Computed values

hybrid DFT (HSE06) gives trigonal ScAl7N8 (P3m1) a theoretical band gap of 4.24 eV.
DD-r2SCANH+SOC predicts that rhombohedral In2Al3As4Sb (R3m) has a theoretical band gap of 1.06 eV.